First-principles data

4H-carborundum [P63mc], complex of a silicon-on-carbon antisite and vanadium replacing silicon, 4H polytype, charge +1, on the C site with 4 Si at 1.89 Å and the Si site with 4 C at 1.88 to 1.89 Å, atom: V with 4 C at 1.91 to 2.37 Å and 4 Si at 2.29 to 2.63 Å, part of the defect | r²SCAN ΔSCF (remark: such values missed their lab check, which had only other elements; less sure, as charge may have moved towards the hole) | core-level V 2p binding-energy shift (relative to vanadium (V, which isn't a vacancy) on Si's site at charge +1) -0.86 eV | final-state (screening) part of the V 2p shift (relative to vanadium (V, which isn't a vacancy) on Si's site at charge +1) -0.09 eV